First-principles data

## Sc4RhAu2Zn (R-3m)
r²SCAN results
bulk modulus B_0: 112 GPa